Relaxed structures from a DFT study of a Si dangling bond (backed by one Ge, one O and one Si) near the interface of HfO2/SiO2 on Si0.5Ge0.5(001) strained to Si

They can include metastable forms and reference structures, such as a clean host or a free molecule. Learned potentials proposed many of the starting structures, and made any amorphous part.

A reaction's end (Ge40H5Hf33O130Si82, charge +1), relaxed in r2SCAN:
290
Lattice="10.8885 0 0 0 10.8885 0 1.0953 -0.3708 38.3968" pbc="T T T"
O 2.843 2.737 0.025
O 8.309 8.115 0.072
Si 9.459 9.261 0.129
Si 4.03 3.851 0.153
Si 1.967 7.04 0.227
Si 4.032 9.428 0.218
Si 1.589 1.727 0.26
Si 7.211 6.952 0.335
Si 7.483 1.797 0.415
Si 9.117 3.609 0.428
Si 0.199 8.094 1.431
Si 2.827 0.081 1.489
Si 5.643 2.739 1.537
Ge 5.598 8.211 1.522
Si 8.47 0.033 1.563
Si 3.02 5.476 1.572
Ge 0.067 2.784 1.672
Si 8.303 5.396 1.679
Si 4.246 1.372 2.898
Si 9.755 6.781 2.926
Ge 1.532 9.503 2.872
Ge 7.005 9.593 2.931
Ge 1.542 4.189 2.968
Ge 4.31 6.828 3.016
Ge 9.741 1.309 3.1
Ge 6.921 4.077 3.059
Si 5.573 0.017 4.336
Si 2.906 2.735 4.296
Si 2.918 8.212 4.346
Si 8.372 8.16 4.284
Si 8.35 2.723 4.42
Si 0.159 5.48 4.402
Ge 0.247 10.824 4.444
Ge 5.623 5.468 4.497
Ge 1.564 6.837 5.743
Ge 6.964 1.347 5.754
Ge 1.598 1.405 5.788
Ge 4.176 4.073 5.795
Si 9.71 4.092 5.783
Ge 7.054 6.868 5.812
Si 4.261 9.545 5.76
Ge 9.657 9.494 5.777
Si 2.936 0.011 7.176
Si 8.34 0.014 7.173
Ge 5.604 2.717 7.197
Si 11.046 2.724 7.178
Si 8.38 5.442 7.188
Si 2.889 5.492 7.191
Si 5.602 8.193 7.179
Ge 11.068 8.157 7.195
Ge 4.24 1.36 8.629
Si 9.68 1.364 8.559
Ge 1.544 4.101 8.559
Ge 6.983 4.113 8.595
Si 4.261 6.817 8.566
Ge 9.687 6.804 8.626
Ge 6.999 9.536 8.58
Ge 1.544 9.568 8.581
Si 2.912 8.171 9.946
Si 10.991 -0.007 9.96
Si 8.32 2.691 9.967
Si 2.935 2.807 9.993
Ge 11.057 5.421 10.045
Si 5.589 5.467 9.983
Si 8.366 8.204 10.016
Ge 5.651 -0.009 10.061
Ge 1.53 1.38 11.233
Si 4.293 4.13 11.419
Ge 9.605 4.057 11.402
Ge 6.957 6.837 11.38
Ge 1.561 6.858 11.388
Ge 4.221 9.501 11.42
Si 9.677 9.548 11.436
Ge 7.005 1.388 11.495
Si 2.894 0.106 12.669
Ge 11.019 2.633 12.722
Si 2.954 5.524 12.762
Si 8.295 5.481 12.811
Si 11.058 8.203 12.795
Si 8.305 -0.062 12.903
Si 5.601 2.763 12.866
Ge 5.657 8.186 12.92
Ge 1.542 4.09 13.988
Si 9.695 6.836 14.144
Ge 1.588 9.633 14.055
Si 4.229 1.341 14.154
Ge 9.704 1.279 14.262
Ge 6.956 4.134 14.285
Ge 7.011 9.534 14.513
Ge 3.973 6.755 14.611
Si 10.888 5.231 15.343
Si 2.622 2.536 15.378
Si 0.512 0.211 15.54
Si 8.674 2.988 15.495
Si 5.041 10.482 15.535
H 3.105 5.913 15.623
Si 3.251 8.864 15.56
Si 5.876 5.77 15.671
Si 8.292 7.85 15.781
O 1.537 1.428 15.901
O 9.801 4.112 15.913
O 7.086 6.79 16.03
H 0.727 5.875 16.453
O 3.091 3.314 16.719
O 8.137 2.236 16.829
H 5.301 0.072 16.922
O 2.485 8.754 17.024
O 11.183 10.308 16.954
O 5.225 5.408 17.103
O 8.962 8.067 17.259
Si 1.278 9.409 17.912
Si 2.614 3.384 18.274
O 6.481 3.516 18.317
O 10.058 5.906 18.329
Si 7.882 2.709 18.364
O 1.091 3.984 18.366
Si 5.347 4.645 18.513
Si 9.817 7.494 18.539
O 11.246 8.249 18.555
O 9.261 3.462 18.803
O 2.703 1.9 18.881
O 3.836 4.227 18.956
Si 10.534 4.486 18.982
O 1.959 10.282 19.078
O 7.522 1.451 19.277
O 5.968 5.587 19.664
Si 2.097 0.796 19.886
O 9.028 7.748 19.955
O 0.603 1.337 20.245
O 6.717 10.056 20.317
O 10.768 4.718 20.548
Si 7.584 0.528 20.594
O 9.182 0.256 20.782
O 2.98 0.616 21.214
Si 6.433 5.188 21.171
Si 10.429 1.05 21.406
O 7.878 4.523 21.406
Si 9.238 8 21.557
Hf 6.042 8.801 21.664
O 5.328 4.15 21.786
O 6.437 6.664 21.862
O 10.421 8.953 21.897
O 7.118 1.211 21.971
O 3.303 5.759 21.998
Hf 9.763 4.473 22.175
O 4.187 8.233 22.201
O 10.063 2.426 22.254
O 9.36 6.585 22.399
O 7.909 8.583 22.395
O 2.887 3.15 22.513
Si 3.931 4.368 22.539
O 1.592 7.694 22.482
O 11.088 0.286 22.675
Si 3.058 7.188 22.702
O 5.43 10.286 22.911
Hf 3.188 1.042 23.139
O 11.338 4.827 23.479
Hf 0.735 9.233 23.453
O 2.624 9.958 23.616
Hf 7.632 6.652 23.68
Hf 6.619 0.858 23.869
O 4.944 1.968 23.919
O 1.626 1.818 24.077
O 3.882 4.608 24.193
O 6.516 5.02 24.151
Hf 10.473 1.541 24.305
O 8.446 1.986 24.34
O 8.905 4.873 24.28
O 3.393 7.216 24.377
O 5.925 7.631 24.37
Hf 1.886 3.834 24.512
Hf 4.477 9.204 24.463
O 11.508 7.829 24.99
Hf 10.476 6.035 25.076
O 8.784 7.463 25.126
O 10.673 10.597 25.065
O 6.259 10.158 25.223
Hf 7.544 3.613 25.345
Hf 5.084 5.934 25.316
O 3.753 0.344 25.384
O 11.035 3.086 25.592
O 1.425 5.484 25.806
O 6.62 1.678 25.88
Hf 4.584 2.208 26.058
O 2.756 3.014 26.235
O 5.63 4.02 26.26
Hf 2.199 7.323 26.342
O 3.757 8.78 26.363
O 6.745 6.276 26.65
O 3.805 6.032 26.84
O 9.83 5.994 26.946
O 8.64 9.771 26.856
Hf 6.857 -0.244 27.09
Hf 8.339 7.591 27.12
Hf 10.559 10.42 27.119
O 1.49 0.778 27.175
O 8.037 3.76 27.236
O 1.319 9.121 27.199
Hf 3.056 10.48 27.235
O 9.959 1.454 27.355
Hf 0.975 2.718 27.489
O 4.728 0.891 27.682
O 6.535 8.813 27.885
Hf 6.548 4.917 28.219
O 1.984 6.906 28.402
O 10.012 7.946 28.354
O 7.304 1.132 28.522
O 10.426 3.912 28.536
O 2.277 3.793 28.65
Hf 8.913 2.493 28.704
O 4.942 3.664 28.775
Hf 3.416 5.472 28.819
O 8.06 6.173 28.879
Hf 9.991 5.853 29.083
O 5.263 6.385 29.177
O 2.805 9.723 29.194
O 10.657 10.335 29.203
Hf 0.871 8.512 29.306
Hf 5.635 1.88 29.529
O 0.961 1.866 29.674
O 7.333 3.467 29.73
Hf 5.804 8.324 29.714
O 5.446 10.479 29.984
O 3.767 1.505 30.226
O 11.105 6.936 30.447
Hf 2.394 2.966 30.525
O 9.312 1.88 30.602
O 2.947 5.113 30.709
O 7.419 8.198 30.695
Hf 3.645 10.36 30.843
Hf 10.934 0.49 30.911
O 9.567 4.666 31.065
O 4.438 8.464 31.214
O 0.953 9.361 31.216
O 5.884 2.504 31.567
Hf 7.962 3.24 31.717
O 1.982 0.857 31.928
O 1.089 3.69 31.973
Si 10.609 4.502 32.278
Si 7.742 8.402 32.263
O 3.531 3.377 32.399
O 7.108 4.924 32.403
O 9.202 7.841 32.539
Hf 11.193 7.865 32.461
O 9.913 0.089 32.603
O 2.423 7.212 32.587
O 7.49 9.95 32.633
Si 4.863 2.6 32.838
Hf 2.544 5.184 32.776
O 7.837 1.705 32.96
O 11.263 5.811 32.951
O 3.249 9.836 33.024
O 6.53 7.588 33.081
Si 8.438 0.242 33.239
O 4.294 1.119 33.222
Si 2.783 0.473 33.312
O 4.754 5.94 33.265
Hf 4.088 7.95 33.275
O 9.794 3.575 33.377
Si 6.403 5.935 33.41
O 5.465 3.322 34.175
O 11.229 8.713 34.262
O 1.953 0.771 34.631
O 2.463 5.188 34.744
O 7.21 5.835 34.83
O 8.29 0.058 34.866
Si 10.008 3.426 35.033
O 3.45 7.608 35.143
O 11.53 2.873 35.395
O 8.812 2.507 35.584
O 9.674 4.908 35.575
O 9.288 7.46 35.581
O 3.509 2.536 35.665
Si 5.135 2.794 35.694
Si 10.788 8.129 35.687
O 6.216 1.565 35.839
Si 1.979 1.948 35.751
Si 8.52 6.046 35.775
Si 2.472 6.445 35.753
Si 7.829 1.238 35.864
O 11.857 6.977 36.071
O 10.835 9.21 36.941
O 5.464 3.788 36.955
O 1.885 1.245 37.215
O 2.897 5.867 37.223
O 7.914 5.946 37.286
O 8.154 0.771 37.373
H 5.736 9.607 37.376
H 10.699 3.67 37.502
O 4.002 7.941 38.213

A reaction's end (Ge40H5Hf33O130Si82, charge +1), relaxed in r2SCAN:
290
Lattice="10.8885 0 0 0 10.8885 0 1.0953 -0.3708 38.3968" pbc="T T T"
O 2.838 2.745 0.024
O 8.301 8.124 0.071
Si 9.457 9.264 0.139
Si 4.029 3.854 0.163
Si 1.964 7.045 0.237
Si 4.027 9.434 0.232
Si 1.585 1.735 0.269
Si 7.206 6.959 0.345
Si 7.48 1.803 0.423
Si 9.111 3.614 0.438
Si 0.195 8.097 1.439
Si 2.822 0.088 1.498
Si 5.639 2.741 1.543
Ge 5.593 8.218 1.532
Si 8.471 0.039 1.57
Si 3.02 5.483 1.578
Ge 0.063 2.791 1.68
Si 8.298 5.404 1.686
Si 4.244 1.376 2.912
Si 9.752 6.785 2.941
Ge 1.529 9.509 2.885
Ge 7.006 9.598 2.942
Ge 1.542 4.195 2.981
Ge 4.306 6.837 3.031
Ge 9.739 1.314 3.112
Ge 6.917 4.082 3.067
Si 5.573 0.019 4.346
Si 2.904 2.741 4.306
Si 8.373 8.166 4.296
Si 8.344 2.728 4.421
Si 0.159 5.487 4.415
Si 2.911 8.221 4.358
Ge 5.621 5.479 4.497
Ge 0.244 10.832 4.452
Ge 1.6 1.405 5.803
Ge 6.965 1.352 5.767
Ge 4.176 4.087 5.802
Si 9.707 4.091 5.792
Ge 1.561 6.847 5.767
Ge 7.054 6.87 5.824
Si 4.26 9.549 5.778
Ge 9.662 9.499 5.793
Si 2.94 0.02 7.193
Si 8.34 0.018 7.177
Ge 5.602 2.735 7.189
Si 11.042 2.725 7.185
Si 8.381 5.444 7.196
Si 2.89 5.499 7.199
Si 5.604 8.192 7.189
Ge 11.063 8.168 7.221
Ge 4.251 1.383 8.637
Si 9.683 1.361 8.571
Ge 1.536 4.108 8.567
Ge 6.986 4.111 8.607
Si 4.266 6.815 8.586
Ge 9.687 6.799 8.643
Ge 7.007 9.535 8.587
Ge 1.558 9.572 8.613
Ge 5.661 0.023 10.032
Si 10.991 -0.002 9.981
Si 8.327 2.692 9.975
Si 2.926 2.818 9.992
Si 5.587 5.454 10
Si 2.939 8.179 9.975
Si 8.35 8.189 10.028
Ge 11.068 5.435 10.057
Ge 1.54 1.391 11.26
Si 4.275 4.124 11.445
Ge 9.609 4.068 11.413
Ge 6.966 6.813 11.401
Ge 1.581 6.854 11.417
Ge 4.289 9.52 11.412
Si 9.675 9.532 11.436
Ge 7.017 1.385 11.498
Si 2.909 0.082 12.652
Ge 11.003 2.64 12.745
Si 8.268 5.43 12.837
Si 2.983 5.553 12.827
Si 11.068 8.198 12.797
Si 8.321 -0.074 12.896
Si 5.588 2.744 12.86
Ge 5.663 8.181 12.914
Ge 1.627 4.063 14.051
Ge 1.608 9.613 14.058
Si 4.239 1.3 14.15
Si 9.647 6.885 14.159
Ge 9.715 1.236 14.263
Ge 6.895 4.103 14.329
Ge 4.21 6.906 14.394
Ge 7.025 9.524 14.487
Si 10.698 5.056 15.061
Si 2.658 2.46 15.415
Si 0.523 0.176 15.543
Si 8.572 2.861 15.477
Si 3.274 8.821 15.544
Si 5.065 10.456 15.53
Si 5.812 5.774 15.682
O 9.719 4.034 15.84
Si 8.227 7.841 15.809
O 1.534 1.401 15.93
O 7.053 6.755 16.095
O 3.131 3.256 16.74
H 2.335 5.851 16.723
H 5.3 0.06 16.916
O 8.124 2.132 16.852
O 2.527 8.752 17.022
O 11.198 10.276 16.959
O 5.084 5.446 17.091
H 1.982 6.313 17.185
O 8.962 8.057 17.256
Si 1.307 9.387 17.909
O 6.481 3.577 18.17
O 10.156 5.881 18.183
Si 7.845 2.723 18.344
Si 2.624 3.33 18.288
O 1.089 3.907 18.347
Si 5.314 4.654 18.479
Si 9.853 7.454 18.494
O 11.282 8.207 18.523
O 9.237 3.482 18.739
O 2.723 1.85 18.893
Si 10.539 4.466 18.927
O 3.832 4.188 18.974
O 1.966 10.244 19.097
O 7.423 1.553 19.34
O 5.962 5.565 19.638
Si 2.106 0.759 19.905
O 9.075 7.657 19.921
O 0.617 1.315 20.251
O 6.699 10.081 20.308
O 10.734 4.743 20.489
Si 7.561 0.553 20.597
O 9.168 0.288 20.707
O 2.985 0.585 21.234
Si 6.427 5.188 21.152
Si 10.409 1.048 21.388
O 7.877 4.531 21.386
Si 9.259 7.977 21.519
Hf 6.039 8.814 21.659
O 5.33 4.149 21.776
O 6.43 6.667 21.835
O 10.438 8.944 21.836
O 7.14 1.193 22.005
O 3.304 5.756 21.985
Hf 9.767 4.475 22.147
O 10.054 2.432 22.225
O 4.184 8.235 22.175
O 7.924 8.572 22.34
O 9.378 6.581 22.394
O 2.898 3.142 22.509
Si 3.934 4.367 22.533
O 1.591 7.688 22.468
O 11.022 0.27 22.67
Si 3.059 7.187 22.686
O 5.426 10.288 22.916
Hf 3.197 1.038 23.156
Hf 0.724 9.227 23.43
O 11.338 4.816 23.454
O 2.609 9.951 23.614
Hf 7.633 6.65 23.654
Hf 6.619 0.852 23.894
O 4.953 1.975 23.93
O 1.612 1.809 24.049
O 6.516 5.026 24.137
O 3.878 4.613 24.184
Hf 10.463 1.536 24.301
O 8.442 1.987 24.342
O 8.904 4.867 24.256
O 5.926 7.636 24.343
O 3.395 7.22 24.361
Hf 1.883 3.828 24.5
Hf 4.47 9.2 24.46
O 11.5 7.828 24.97
Hf 10.47 6.032 25.057
O 8.774 7.458 25.108
O 10.671 10.596 25.063
O 6.25 10.151 25.235
Hf 7.542 3.617 25.336
Hf 5.084 5.939 25.305
O 3.747 0.346 25.371
O 11.036 3.083 25.582
O 1.422 5.484 25.783
O 6.623 1.676 25.892
Hf 4.587 2.211 26.07
O 2.753 3.007 26.219
O 5.629 4.023 26.244
Hf 2.192 7.32 26.331
O 3.752 8.777 26.355
O 6.739 6.277 26.641
O 3.799 6.032 26.826
O 9.83 5.996 26.929
O 8.634 9.771 26.851
Hf 6.848 -0.249 27.104
Hf 8.336 7.59 27.109
Hf 10.553 10.419 27.117
O 1.488 0.777 27.17
O 8.036 3.762 27.227
O 1.314 9.118 27.189
Hf 3.049 10.475 27.23
O 9.957 1.455 27.351
Hf 0.972 2.715 27.484
O 4.728 0.876 27.677
O 6.534 8.804 27.887
Hf 6.546 4.916 28.211
O 10.009 7.946 28.343
O 1.976 6.9 28.39
O 7.304 1.13 28.528
O 10.426 3.915 28.526
O 2.28 3.787 28.639
Hf 8.912 2.496 28.703
O 4.945 3.649 28.751
Hf 3.409 5.471 28.811
O 8.059 6.174 28.866
Hf 9.991 5.855 29.076
O 5.259 6.377 29.169
O 2.801 9.721 29.187
O 10.655 10.334 29.199
Hf 0.868 8.512 29.303
Hf 5.635 1.879 29.535
O 0.959 1.866 29.667
O 7.333 3.473 29.726
Hf 5.801 8.316 29.717
O 5.445 10.475 29.98
O 3.766 1.504 30.221
O 11.102 6.939 30.439
Hf 2.391 2.966 30.523
O 9.313 1.884 30.597
O 2.945 5.111 30.699
O 7.415 8.192 30.697
Hf 3.642 10.358 30.84
Hf 10.933 0.491 30.91
O 9.568 4.67 31.058
O 4.433 8.463 31.209
O 0.953 9.362 31.212
O 5.882 2.511 31.564
Hf 7.962 3.246 31.718
O 1.979 0.86 31.924
O 1.087 3.693 31.969
Si 10.608 4.506 32.275
Si 7.742 8.402 32.266
O 3.531 3.381 32.395
O 7.107 4.928 32.404
O 9.202 7.843 32.536
Hf 11.194 7.87 32.467
O 9.912 0.091 32.599
O 2.423 7.214 32.584
O 7.491 9.951 32.629
Si 4.862 2.604 32.84
Hf 2.544 5.186 32.777
O 11.264 5.814 32.945
O 7.836 1.707 32.95
O 3.247 9.84 33.017
O 6.529 7.591 33.084
Si 8.437 0.245 33.239
O 4.293 1.121 33.215
Si 2.781 0.477 33.311
O 4.752 5.943 33.264
Hf 4.087 7.952 33.28
O 9.791 3.581 33.373
Si 6.402 5.937 33.416
O 5.463 3.325 34.177
O 11.224 8.716 34.264
O 1.954 0.775 34.63
O 2.464 5.194 34.742
O 7.208 5.837 34.834
O 8.287 0.063 34.865
Si 10.007 3.43 35.033
O 3.446 7.612 35.142
O 11.529 2.876 35.39
O 8.809 2.511 35.575
O 9.671 4.912 35.574
O 9.284 7.463 35.581
O 3.507 2.539 35.662
Si 5.134 2.797 35.699
Si 10.783 8.132 35.693
O 6.216 1.567 35.836
Si 1.978 1.951 35.755
Si 8.517 6.05 35.783
Si 2.469 6.448 35.759
Si 7.828 1.242 35.867
O 11.852 6.976 36.064
O 10.836 9.209 36.947
O 5.463 3.789 36.96
O 1.883 1.251 37.218
O 2.894 5.875 37.227
O 7.914 5.95 37.292
O 8.157 0.78 37.375
H 5.732 9.615 37.39
H 10.691 3.669 37.509
O 3.999 7.947 38.219

A reaction's end (Ge40H5Hf33O130Si82, charge +1), relaxed in HSE06:
290
Lattice="10.8885 0 0 0 10.8885 0 1.0953 -0.3708 38.3968" pbc="T T T"
O 2.854 2.729 0.042
O 8.319 8.113 0.092
Si 9.468 9.256 0.149
Si 4.038 3.842 0.17
Si 1.975 7.046 0.24
Si 4.038 9.432 0.234
Si 1.602 1.721 0.278
Si 7.485 1.795 0.437
Si 7.217 6.956 0.353
Si 9.114 3.602 0.452
Si 0.209 8.091 1.443
Si 2.839 0.082 1.505
Ge 5.603 8.215 1.534
Si 8.481 0.03 1.572
Si 5.649 2.735 1.553
Si 3.03 5.477 1.572
Ge 0.073 2.782 1.68
Si 8.31 5.398 1.689
Si 4.259 1.367 2.916
Si 9.768 6.776 2.937
Ge 1.546 9.5 2.886
Ge 7.019 9.591 2.942
Ge 1.556 4.188 2.972
Ge 4.32 6.827 3.029
Ge 9.753 1.303 3.112
Ge 6.932 4.075 3.07
Si 5.588 0.011 4.344
Si 2.918 2.735 4.298
Si 8.39 8.157 4.288
Si 8.363 2.722 4.419
Si 0.175 5.477 4.405
Si 2.929 8.213 4.356
Ge 0.263 10.823 4.45
Ge 5.637 5.473 4.497
Ge 6.983 1.344 5.76
Ge 1.62 1.398 5.798
Ge 4.189 4.08 5.794
Si 9.733 4.084 5.785
Ge 1.574 6.837 5.757
Ge 7.075 6.864 5.819
Si 4.28 9.539 5.773
Ge 9.676 9.491 5.786
Si 2.962 0.011 7.184
Si 8.361 0.014 7.17
Ge 5.616 2.726 7.176
Si 11.064 2.717 7.179
Si 8.41 5.439 7.183
Si 2.907 5.495 7.189
Si 5.625 8.187 7.183
Ge 11.078 8.158 7.209
Ge 4.274 1.37 8.631
Si 9.707 1.351 8.564
Ge 1.565 4.097 8.559
Ge 7.014 4.099 8.577
Si 4.283 6.808 8.571
Ge 9.705 6.797 8.64
Ge 7.031 9.53 8.579
Ge 1.577 9.56 8.596
Ge 5.688 0.015 10.028
Si 11.014 -0.019 9.967
Si 8.345 2.683 9.955
Si 2.955 2.806 9.988
Si 5.624 5.448 9.96
Ge 11.095 5.426 10.038
Si 2.962 8.176 9.958
Si 8.37 8.193 10.027
Ge 1.554 1.379 11.25
Si 4.348 4.101 11.412
Ge 9.607 4.085 11.377
Ge 6.968 6.811 11.374
Ge 1.601 6.853 11.395
Ge 4.301 9.52 11.404
Si 9.7 9.532 11.44
Ge 7.048 1.377 11.494
Si 2.934 0.085 12.656
Ge 10.956 2.612 12.695
Si 3.066 5.558 12.749
Si 8.278 5.451 12.797
Si 11.086 8.185 12.791
Si 8.345 -0.071 12.907
Si 5.639 2.729 12.877
Ge 5.665 8.168 12.9
Ge 1.782 3.876 13.769
Ge 1.639 9.591 14.043
Si 9.655 6.84 14.107
Si 4.305 1.255 14.168
Ge 9.733 1.246 14.291
Ge 6.97 4.112 14.314
Ge 4.231 6.872 14.394
Ge 7.043 9.496 14.467
H 1.214 4.846 14.994
Si 2.708 2.426 15.385
Si 0.557 0.157 15.521
Si 8.69 2.954 15.5
Si 10.73 5.375 15.514
Si 3.276 8.774 15.548
Si 5.088 10.392 15.536
Si 5.857 5.753 15.67
Si 8.256 7.83 15.775
O 1.57 1.382 15.886
O 9.851 4.074 15.919
O 7.076 6.754 16.076
H 0.612 6.008 16.594
O 3.013 3.34 16.683
O 8.162 2.218 16.843
H 5.333 0.002 16.918
O 11.224 10.255 16.93
O 2.504 8.668 17.012
O 5.131 5.405 17.072
O 8.97 8.056 17.235
Si 1.307 9.356 17.895
O 6.474 3.546 18.236
Si 2.569 3.377 18.253
O 10.008 5.901 18.343
Si 7.858 2.719 18.358
O 1.059 4.004 18.366
Si 5.312 4.638 18.478
Si 9.801 7.5 18.534
O 11.252 8.215 18.538
O 2.638 1.883 18.83
O 9.234 3.468 18.809
O 3.814 4.185 18.927
Si 10.503 4.487 19.002
O 1.983 10.249 19.049
O 7.458 1.492 19.292
O 5.929 5.565 19.641
Si 2.076 0.772 19.854
O 9.021 7.777 19.942
O 11.464 1.277 20.219
O 6.677 10.072 20.303
Si 7.544 0.539 20.587
O 10.742 4.72 20.558
O 9.143 0.266 20.753
O 2.964 0.634 21.18
Si 6.397 5.193 21.155
Si 10.397 1.038 21.387
O 7.838 4.53 21.396
Si 9.209 8.002 21.55
Hf 6.007 8.809 21.648
O 5.292 4.168 21.781
O 6.403 6.671 21.834
O 10.386 8.947 21.919
O 7.094 1.205 21.972
O 3.267 5.773 22
O 10.042 2.422 22.223
Hf 9.719 4.469 22.179
O 4.161 8.239 22.178
O 9.32 6.581 22.376
O 7.875 8.579 22.373
O 2.868 3.165 22.512
Si 3.901 4.387 22.539
O 1.572 7.713 22.48
O 11.043 0.282 22.664
Si 3.035 7.205 22.698
O 5.415 10.281 22.913
Hf 3.161 1.053 23.113
O 11.293 4.816 23.48
Hf 0.714 9.243 23.456
O 2.608 9.975 23.599
Hf 7.599 6.661 23.666
Hf 6.596 0.86 23.868
O 4.911 1.955 23.911
O 1.599 1.826 24.045
O 3.854 4.623 24.187
O 6.491 5.033 24.151
Hf 10.453 1.55 24.29
O 8.423 2 24.332
O 8.873 4.882 24.266
O 3.372 7.237 24.368
O 5.897 7.635 24.363
Hf 1.859 3.839 24.511
Hf 4.453 9.219 24.469
O 11.483 7.838 24.989
Hf 10.446 6.043 25.068
O 8.756 7.455 25.115
O 10.66 10.618 25.064
O 6.239 10.169 25.227
Hf 7.513 3.623 25.347
Hf 5.062 5.938 25.32
O 3.731 0.339 25.391
O 11.023 3.075 25.589
O 1.398 5.495 25.786
O 6.594 1.691 25.861
Hf 4.557 2.202 26.046
O 2.732 3.014 26.22
O 5.602 4.022 26.254
Hf 2.175 7.327 26.344
O 3.729 8.786 26.362
O 6.721 6.278 26.652
O 3.775 6.041 26.836
O 9.808 6.004 26.939
O 8.629 9.777 26.853
Hf 6.845 -0.24 27.093
Hf 8.324 7.592 27.119
Hf 10.548 10.436 27.123
O 1.478 0.781 27.185
O 8.006 3.764 27.238
O 1.301 9.128 27.204
Hf 3.037 10.48 27.249
O 9.951 1.465 27.371
Hf 0.957 2.718 27.495
O 4.713 0.902 27.675
O 6.533 8.823 27.892
Hf 6.533 4.928 28.226
O 1.962 6.908 28.397
O 9.995 7.94 28.354
O 7.283 1.147 28.512
O 10.407 3.921 28.532
O 2.266 3.791 28.648
Hf 8.894 2.505 28.71
O 4.933 3.681 28.788
Hf 3.399 5.476 28.821
O 8.045 6.183 28.874
Hf 9.977 5.864 29.082
O 5.241 6.4 29.172
O 2.79 9.725 29.205
O 10.645 10.334 29.199
Hf 0.853 8.516 29.309
Hf 5.621 1.891 29.533
O 0.948 1.873 29.685
O 7.321 3.474 29.738
Hf 5.798 8.335 29.723
O 5.431 10.483 29.97
O 3.759 1.512 30.228
O 11.088 6.941 30.444
Hf 2.383 2.974 30.531
O 9.291 1.876 30.596
O 2.924 5.109 30.704
O 7.408 8.215 30.709
Hf 10.918 0.49 30.912
Hf 3.639 10.37 30.85
O 9.568 4.652 31.086
O 4.441 8.484 31.223
O 0.923 9.361 31.215
O 5.881 2.5 31.574
Hf 7.955 3.243 31.729
O 1.973 0.85 31.929
O 1.093 3.691 31.988
Si 10.613 4.496 32.296
Si 7.743 8.411 32.274
O 3.538 3.391 32.391
O 7.106 4.923 32.425
O 9.201 7.85 32.536
Hf 11.189 7.866 32.473
O 9.907 0.101 32.605
O 2.429 7.216 32.59
O 7.494 9.955 32.65
Si 4.856 2.601 32.842
Hf 2.546 5.191 32.784
O 11.271 5.812 32.944
O 7.842 1.71 32.965
O 3.245 9.843 33.023
O 6.538 7.593 33.091
O 4.278 1.123 33.211
Si 8.44 0.25 33.252
Si 2.772 0.475 33.316
O 4.764 5.955 33.278
Hf 4.09 7.956 33.287
O 9.813 3.577 33.404
Si 6.412 5.944 33.428
O 5.452 3.31 34.184
O 11.218 8.706 34.273
O 1.95 0.777 34.635
O 2.47 5.209 34.746
O 7.219 5.847 34.844
O 8.295 0.065 34.876
Si 10.02 3.424 35.061
O 3.455 7.621 35.148
O 11.54 2.87 35.425
O 8.827 2.499 35.595
O 9.67 4.901 35.598
O 9.298 7.452 35.597
O 3.514 2.522 35.676
Si 5.138 2.783 35.707
Si 10.792 8.128 35.704
O 6.227 1.563 35.839
Si 1.986 1.938 35.772
Si 8.524 6.046 35.798
Si 2.482 6.458 35.763
Si 7.838 1.239 35.88
O 11.869 6.984 36.074
O 5.468 3.769 36.969
O 10.841 9.201 36.959
O 1.905 1.227 37.227
O 2.908 5.886 37.229
O 7.917 5.954 37.303
O 8.154 0.781 37.389
H 5.737 9.61 37.39
H 10.683 3.653 37.519
O 4.004 7.951 38.233
